hexagonal Hf2Zr2Al3 (P6/mmm, hexagonal) by PET-OMat-S (machine-learned potential) → lowest ω_opt(Γ) (< 0 if imaginary) 91.96 cm⁻¹